Calculated properties

Q: What does Stillinger-Weber (force field) give for ordered Hg0.5Cd0.5Se0.5Te0.375S0.125 (No. 44)?
A: The bulk modulus K is 49 GPa.

Q: What does SevenNet-0 (machine-learned potential) give for GdY2Fe9 (R3m)?
A: The bulk modulus K is 89 GPa.